Computed values

Within r²SCAN, Ga2CaSe2Te2 (space group Cccm, #66) is found to have a CBM effective mass of 0.34 m_0.

Within AK13, Ag3SF (space group R3) is found to have a CBM effective mass of 0.38 m_0.